Computed values

Task: estimate the r2SCAN result for tetragonal TeSe<sub>3</sub> [P4/mmm, No. 123] (+1.6% uniaxial deformation along [001]).
Answer: mean transverse strain -0.490 %

Task: estimate the AM05 result for OsFe2Pt [P4/mmm] (remark: doubtful: it includes the strain energy of another functional's geometry).
Answer: formation energy 0.05 eV per atom